1. hexagonal NiCo₅Ge₃ (#193): MS-B86bl (remark: doubtful: the run may have ended in a false, metastable or unconverged electronic or spin state) density of states within about 0.4 eV of the Fermi energy 0.756 states/eV per atom, spin polarization around the Fermi energy -3.06 %, max. atomic spin moment ms 1.198 μB
2. 27H-SiC (P3m1): GFN1-xTB (tight binding) theoretical lowest direct bandgap 3.007 eV [expt.: SiC (cubic, F-43m): smallest direct gap 6.0 eV (300 K)]
3. Co2MnGa (P4/mmm), started as P4/mmm (form 2): PBEsol incompressibility 214 GPa
4. cubic Ba₂RuFeSe₆ (#225): PBEsol net magnetic moment μ 0.6 μ_B/atom
5. monoclinic Fe₃Co₂Ni₇ (#5), +2% (001) biaxial strain, out-of-plane dimension fixed: HSE06 net magnetic moment μ 1.6 μ_B/atom
6. K2GeBr3Cl2I (Cm): PET-OMat-S (machine-learned potential) formation enthalpy -1.3 eV atom⁻¹
7. Al2AsSb (Aem2): MACE-MPA-0 (machine-learned potential) (remark: without LO-TO splitting) ω_max(Γ) 317 cm-1
8. monoclinic Ag₂HgPbS₂Te₂ (#5): PET-MAD-S 1.6 (machine-learned potential) isotropic shear modulus μ (Hill approximation) 9.89 GPa, Young's modulus E in the Hill approximation 27.52 GPa, Poisson's ratio (Voigt–Reuss–Hill average) 0.391, polycrystalline longitudinal sound velocity 2.893 km s⁻¹, polycrystalline transverse sound velocity 1.225 km s⁻¹, θD from elastic constants 133.2 K